[DFT-r2SCAN] CaAgZn (space group Imm2, #44): average volume per atom = 21.9 Å^3/atom
[DFT-HSE06] Ca2LaMoO6 (space group P2_1/c, #14): theoretical band-gap energy = 1.33 eV
[r²SCAN+rVV10] Pb3Po2I2 (space group C2/m, #12): minimum Pb–Po interatomic distance = 3.16 Å, minimum Pb–I interatomic distance = 3.22 Å
[r²SCAN+U] PbBiFeTiO6 (space group Imm2, #44): E above hull = 19 meV per atom, calculated density = 7.65 g/cm^3, spin-orbit-corrected formation energy per atom = -1.948 eV/atom
[r²SCAN+U] Sr2MnScO6 (space group Fm-3m, #225): reflectance (λ = 450 nm) = 15 %, reflectance (λ = 550 nm) = 11 %, reflectance (λ = 633 nm) = 9 %, reflectance (λ = 650 nm) = 9 %
[DFT-r2SCAN] Ta7Ir (space group Pm-3, #200): average Bader charge of Ta = 0.33 e, average Bader charge of Ir = -2.28 e
[r²SCAN shifted to the HSE06 gap] LuOsH5 (space group Cmcm, #63): theoretical excess of the optical onset over the energy gap = 0.06 eV, optical absorption edge at 10 μm⁻¹ (direct transitions only) = 2.70 eV, direct absorption coefficient at 589 nm = 0.00 per μm, ideal solar cell efficiency for a 0.5 μm thick absorber with direct absorption only = 9.2 %
[DFT-r2SCAN] NbZn (space group P4/mmm): magnitude of the Zn quadrupole coupling constant = 14.2 MHz, maximum zinc nuclear quadrupole resonance (NQR) frequency = 4.25 MHz
[r²SCAN+rVV10] SiBrCl (space group Cc): average Bader charge of Si = 1.43 e, average Bader charge of Br = -0.67 e, average Bader charge of Cl = -0.76 e
[DFT-r2SCAN] BaPtZnSn2 (space group P4/nmm, #129): Re(ε) at 633 nm = -3.1, imaginary permittivity ε″ at 633 nm = 16
[DFT-r2SCAN] SrTaO2N (space group Pmn21): Ta-site Vzz = 11.9 ×10²¹ V/m², EFG asymmetry parameter η at the Ta site = 0.90, magnitude of the Ta quadrupole coupling constant = 914 MHz, maximum tantalum nuclear quadrupole resonance (NQR) frequency = 179 MHz, N-site Vzz = -3.00 ×10²¹ V/m², EFG asymmetry parameter η at the N site = 0.37
[r²SCAN+rVV10] CmTlPo2 (space group R-3m, #166): Tl 6p electron count per atom (filled states) = 1.1, DOS-weighted average of E − E_VBM over occupied Tl 6p states = -3.99 eV, Po 6p electron count per atom (filled states) = 4.4, DOS-weighted average of E − E_VBM over occupied Po 6p states = -2.39 eV
[DFT-r2SCAN] Zr2Rh (space group Cmcm): net magnetization = 0.05 μ_B/atom
[DFT-r2SCAN] Ce3FeInS7 (space group P6_3, #173): cohesion energy = 5.06 eV/atom, calculated density = 4.88 g/cm^3
[DFT-r2SCAN] Ta3WMo (space group C2/m): density of states at the Fermi level = 0.76 per eV per atom
[DFT-r2SCAN] BiGa3(BO3)4 (space group R32, #155): average Bader volume of Bi = 16.6 Å^3, average Bader volume of Ga = 6.9 Å^3, average Bader volume of B = 1.4 Å^3, average Bader volume of O = 12.7 Å^3
[DFT-r2SCAN] Ti3CO2 (space group Fddd, #70): single-crystal elastic constant C11 = 407 GPa, single-crystal elastic constant C12 = 125 GPa, single-crystal elastic constant C13 = 161 GPa, single-crystal elastic constant C22 = 433 GPa, single-crystal elastic constant C23 = 131 GPa, single-crystal elastic constant C33 = 395 GPa
[DFT-HSE06] gallium antimonide-I: theoretical band-gap energy = 0.87 eV; vs experiment: band gap = 0.7 eV (sphalerite)
[DFT-r2SCAN] Sc4Pd2AgGa (space group R-3m, #166): CIELAB lightness L* = 66, color coordinate a* = 7, colour coordinate b* = 6, chroma in the CIE L*a*b* colour space = 9
[DFT-HSE06] TiTa2Te6 (space group C2/m): largest sphere-integrated Ta moment magnitude = 0.42 μ_B, largest sphere-integrated Ti moment magnitude = 0.14 μ_B
[DFT-r2SCAN] MgAl (space group P4/mmm, #123): interband part of Im ε(ω) at a photon energy of 3 eV = 7.0, interband part of Im ε(ω) at a photon energy of 5 eV = 1.3
[r²SCAN+rVV10] C8H18Si2 (space group P2_1/c, #14): average Bader volume of Si = 4.4 Å^3, average Bader volume of C = 16.1 Å^3, average Bader volume of H = 7.4 Å^3
[DFT-r2SCAN] TiMoSi4 (space group C2/m, #12): minimum Mo–Si interatomic distance = 2.61 Å, dNN(Si–Si) = 2.61 Å, minimum Ti–Si interatomic distance = 2.64 Å
[r²SCAN+U] Ra2La2MnW2O12 (space group R-3m, #166): net magnetization = 0.00 μ_B/atom